Formula, System, Functional, Remark, Mean optical dielectric constant
tetragonal Hf₀.₅Zr₀.₅O₂ in P42/nmc with Mo at 12.5% of the cation sites and cation vacancies at 6.25% of the cation sites for charge neutrality, "stress-free, one quasi-random Zr14Hf12Mo4O64 cell", HSE06, "not checked against measurements; the tetragonal cell is distorted, and is tetragonal only on average", 4.63
"monoclinic ZrO₂ of space group P21/c doped with Al (12.5% of cation sites) and Ti (6.25% of cation sites), compensated by vacancies on 3.12% of O sites", "stress-free, one quasi-random Zr26Al4Ti2O62 cell", r²SCAN, not checked against measurements, 4.65
"tetragonal (P42/nmc) ZrO2 with La on 6.25% of the cation sites, Gd on 6.25% of the cation sites and compensating vacancies on 3.12% of the O sites", "stress-free, one quasi-random Zr28La2Gd2O62 cell", LDA, not checked against measurements, 5.44
tetragonal (P42/nmc) ZrO2 with La on 6.25% of the cation sites and Nb on 6.25% of the cation sites, "clamped to the polar phase's (001) plane at -2% biaxial strain, in its own lowest orientation, one quasi-random Zr28La2Nb2O64 cell", GGA-PBEsol, not checked against measurements, 5.62
In/Ta co-doped tetragonal Hf₀.₅Zr₀.₅O₂ (P42/nmc) with 6.25% In and 6.25% Ta on the cation sites, "stress-free, one quasi-random Hf14Zr14In2Ta2O64 cell", LDA, not checked against measurements, 5.41
P21/c HfO₂, "clamped to the polar phase's (101) plane at -1% biaxial strain, in its own lowest orientation", LDA, not checked against measurements; the monoclinic phase is strongly distorted, 4.96
"Fe-doped m-HfO₂ (P21/c), 12.5 cat% Fe, with 3.12% compensating O vacancies", "stress-free, one quasi-random Hf28Fe4O62 cell", LDA, "not checked against measurements; the gap is narrow, which makes responses unsure", 5.30
tetragonal (P42/nmc) Hf0.5Zr0.5O2 with Sm on 6.25% of the cation sites and compensating vacancies on 1.56% of the O sites, "stress-free, one quasi-random Hf15Zr15Sm2O63 cell", r²SCAN, "not checked against measurements; the tetragonal cell is distorted, and is tetragonal only on average", 4.84
polar orthorhombic (Pca21) ZrO2 with Sn on 12.5% of the cation sites, "stress-free, one quasi-random Zr28Sn4O64 cell", r2SCAN+rVV10, not checked against measurements, 4.99
"Hf₀.₅Zr₀.₅O₂ in the tetragonal P42/nmc structure with Yb replacing 18.8% of the cations, charge-balanced by vacancies on 4.69% of the O sites", "stress-free, one quasi-random Hf13Zr13Yb6O61 cell", LDA, not checked against measurements; nearer to cubic than to tetragonal, 5.16
"Hf₀.₅Zr₀.₅O₂ in the tetragonal P42/nmc structure with Sr replacing 9.38% of the cations, charge-balanced by vacancies on 4.69% of the O sites", "stress-free, one quasi-random Zr15Hf14Sr3O61 cell", r2SCAN+rVV10, "not checked against measurements; the tetragonal cell is distorted, and is tetragonal only on average; the cell is held, and may deform if free; nearer to cubic than to tetragonal", 4.77
tetragonal P42/nmc Hf₀.₅Zr₀.₅O₂ with Ti substituting 3.12% of the cations, "stress-free, one quasi-random Zr16Hf15TiO64 cell", LDA, not checked against measurements, 5.46
polar orthorhombic (Pca21) HfO2 with Pr on 6.25% of the cation sites and compensating vacancies on 1.56% of the O sites, "stress-free, one quasi-random Hf30Pr2O63 cell", GGA-PBEsol, not checked against measurements, 5.10
"HfO₂ in the tetragonal P42/nmc structure with Y replacing 6.25% of the cations, charge-balanced by vacancies on 1.56% of the O sites", "clamped to the polar phase's (001) plane at -1% biaxial strain, in its own lowest orientation, one quasi-random Hf30Y2O63 cell", r2SCAN+rVV10, not checked against measurements, 4.71
polar orthorhombic (Pca21) HfO2 with Fe on 18.8% of the cation sites and compensating vacancies on 4.69% of the O sites, "stress-free, one quasi-random Hf26Fe6O61 cell", GGA-PBEsol, "not checked against measurements; the gap is narrow, which makes responses unsure", 5.66
monoclinic (P21/c) ZrO2 with Sc on 3.12% of the cation sites and Nb on 3.12% of the cation sites, "stress-free, one quasi-random Zr30ScNbO64 cell", r2SCAN+rVV10, not checked against measurements, 4.93